Simulation summary

rev-vdW-DF2 gives the surface reaction MoO₂(C₂H₅)I_ads → MoO₂I_ads + C₂H₅_ads over Mo(110) (remark: this method puts whole depositions too far uphill; a bond is so stretched that an adsorbate may be little more than its pieces) an energy of reaction with all species adsorbed separately of -0.51 eV. HSE06-D3(BJ)//r2SCAN+rVV10 gives the reaction Ru(cymene)(chd) → Ru(cymene)* + chd (Ru(cymene)(chd) = (1,3-cyclohexadiene)(p-cymene)ruthenium) on methylated amorphous SiO2 (a model of SiOCH), with 2.8 Si-CH3 and 1.4 OH per nm² (1.45 nm² cell) (remark: not checked against measurements; one patch of a glass that a learned potential made; the slab may have a lower form) a reaction energy between isolated reactants and isolated products of 2.84 eV. optB88-vdW//rev-vdW-DF2 predicts that the elementary step Al(CH₃)₂Cl₂* + RhCl₂* → Al(CH₃)Cl₂* + Rh(CH₃)Cl₂* on Al/Rh-terminated RhAl(110) (remark: this method puts whole depositions too far uphill) has an energy of reaction with all species adsorbed separately of -0.11 eV. optB88-vdW//rev-vdW-DF2 gives the reaction Ir(cyclo[CCH2CH2CHCHCH2CH2CH])(EtCp)* → Ir(EtCp)* + cyclo[CCH2CH2CHCHCH2CH2CH]* on Si-terminated IrSi(011) (axes b < a < c) (remark: this method puts whole depositions too far uphill) an energy of reaction with all species adsorbed separately of -0.69 eV. RPBE//r2SCAN+rVV10 predicts that the reaction SiH2Cl* → SiH2* + Cl* (decomposition of an adsorbed fragment; the group's Cl moves to a surface Si atom that is three or more bonds from its site, and its Si atom bonds to a surface Si atom that is two bonds from its site) at the two atoms of one dimer (Si-SiH2Cl and Si-Cl) on otherwise clean Si(001)-2×1 with in-plane strain ε∥ = −1.5% (2.29 nm² cell) (remark: not checked against measurements) has a best-site reaction energy to the product, among the sites sampled of -0.68 eV. RPBE//rev-vdW-DF2 gives the decomposition of surface-bound SiF₂CH₃ to surface-bound SiFCH₃ and fluorine adatom on W(110) (remark: not checked against measurements) an energy of reaction with all species adsorbed separately of 0.21 eV. rev-vdW-DF2 on r2SCAN+rVV10 geometries predicts that the reaction Si-N + NH3 → Si-NH2 + H-N of one molecule with one Si-N bond in amorphous SiCN:H with a hydrogen content of 21 at.% (simulation cell Si₄₆N₃₂C₂₆H₂₈) (at one 1.86 Å bond picked as typical, with the attacked Si bonded to 2 N and 2 C, and the leaving N to 3 Si at angles of 117° and 128° to the bond) (remark: the same calculation in r2SCAN+rVV10 missed its lab check on reaction energies; the glass is a bond-switching model; other bonds change too; this glass's gap and easiest reactions may be those of defects; counted from a lower form of the glass) has a reaction energy relative to the gas-phase molecule and the pristine glass (negative = exothermic) of 1.30 eV. RPBE//rev-vdW-DF2 gives HCHO* → HCO* + H* on the Al-terminated Al₃Ti(110) surface (remark: not checked against measurements) an energy of reaction with all species adsorbed separately of 0.54 eV. rev-vdW-DF2 gives the dissociation of adsorbed CCCC into 2 adsorbed C2 on Si-terminated PtSi(011) (lattice parameters b < a < c) (remark: not checked against measurements) an energy of reaction with all species adsorbed separately of 2.27 eV. r2SCAN+rVV10//rev-vdW-DF2 gives Ru(101̄1): CHCCHC* → 2 CHC* (remark: not checked against measurements) an energy of reaction with all species adsorbed separately of -0.38 eV. optB88-vdW//rev-vdW-DF2 predicts that hydrogen loss from adsorbed CH₃CH₂C (CH₃CH₂C* → CH₃CHC* + H*) on the Mo/Si-terminated (110) slab of tetragonal MoSi₂ (remark: not checked against measurements) has an energy of reaction with all species adsorbed separately of 0.35 eV. rev-vdW-DF2 predicts that the fragmentation of surface-bound CH₂C into surface-bound CH₂ and a carbon adatom on the (001) face of beta-Mo₂N terminated by molybdenum and nitrogen (remark: not checked against measurements) has an energy of reaction with all species adsorbed separately of -0.21 eV. r2SCAN+rVV10//rev-vdW-DF2 predicts that the reaction SiHOC(CH3)(CHC(CH3)(O))* → SiOC(CH3)(CHC(CH3)(O))* + H* on Ir(211) (remark: not checked against measurements) has an energy of reaction with all species adsorbed separately of -1.35 eV. PBE0-D3(BJ) on r2SCAN+rVV10 geometries predicts that the reaction Si-C + H2O → Si-OH + H-C of one molecule with one Si-C bond in a-SiC:H (42 at.% H, Si₄₀C₄₄H₆₀) (at one 1.9 Å bond picked for a low transition state, with the attacked Si bonded to 4 C, and the leaving C to 4 Si at angles of 86°, 121° and 122° to the bond) (remark: the same calculation in r2SCAN+rVV10 missed its lab check on reaction energies; the glass is a bond-switching model) has a reaction energy relative to the gas-phase molecule and the pristine glass (negative = exothermic) of 0.79 eV. rev-vdW-DF2 gives the reaction SiH2Cl2* → SiHCl2* + H* on Ru/Si-terminated CsCl-type RuSi(110) (remark: not checked against measurements) an energy of reaction with all species adsorbed separately of -0.05 eV. RPBE//rev-vdW-DF2 predicts that the surface reaction Co(CH₂CHCH₂)* + H* → Co* + CH₃CHCH₂* on the Si-terminated CoSi₂(111) surface (remark: this method puts whole depositions too far uphill) has an energy of reaction with all species adsorbed separately of 0.68 eV.